DFT results

Formula & Case & Theory & Lowest q = 0 optical phonon frequency ν$_{opt}$ (minus sign if imaginary) [cm-1] \\
\hline
B1 InAs & biaxial ε$_∥$ = +2%, (001) plane & r²SCAN & 81.59 \\